Simulation summary

According to DFT-HSE06, Al on Hf's site next to F on O's site in monoclinic HfO2 (P21/c) (charge +1, spin 1/2, on the O site with 3 Hf at a mean 2.08 Å, about C1 symmetry, nucleus: Hf with 7 O at 2.02 to 2.28 Å, 2.12 Å from the atom with the most spin) (remark: a lower, rearranged state exists) has a Voronoi atomic spin population ρ of -0.015 electrons, a PAW-sphere s spin population of the atom of -0.001 electrons, a p-projected spin magnetization within the atom's PAW sphere of -0.001 electrons and a d contribution to the site's PAW-sphere spin magnetisation of -0.014 electrons. At the DFT-HSE06 level, Cr on Si's site in β-Si3N4 (P63/m) (charge -2, spin 2, about Cs symmetry, nucleus: Si with 4 N at 1.66 to 1.75 Å, 3.11 Å from the atom with the most spin, mean of 2 alike) shows a Voronoi atomic spin population ρ of 0.015 electrons, a PAW-sphere s spin population of the atom of 0.004 electrons, a p-projected spin magnetization within the atom's PAW sphere of 0.004 electrons and a d contribution to the site's PAW-sphere spin magnetisation of 0.004 electrons. At the PBEsol on HSE06 geometries level, As on Si's site next to a vacancy of Si in diamond cubic Si (Fd-3m) (charge 0, spin 1/2, about Cs symmetry, nucleus: Si with 4 Si at 2.34 to 2.38 Å, 5.91 Å from the atom with the most spin, mean of 2 alike) shows a Voronoi atomic spin population ρ of 0.024 electrons. According to r2SCAN on HSE06 geometries, Ti on Si's site next to a vacancy of Si in 4H-SiC (P63mc) (4H polytype, charge -2, spin 1, on the hexagonal site of Si and the quasi-cubic site of Si, about Cs symmetry, nucleus: Ti with 4 C at 1.85 to 2.10 Å, part of the defect, 4.4 Å from the atom with the most spin) has a Voronoi atomic spin population ρ of -0.005 electrons. At the r2SCAN on HSE06 geometries level, the complex formed by B incorporated on the Si sublattice and N incorporated on the O sublattice (BSi–NO) in alpha-quartz SiO2 (P3221) (charge 0, spin 1, about C1 symmetry, nucleus: Si with 3 O at 1.59 to 1.60 Å and 1 N at 1.78 Å, 1.78 Å from the atom with the most spin) (remark: the ground state is unsure; HSE06, which gave the structure, may spread the hole too far) shows a Voronoi atomic spin population ρ of 0.006 electrons.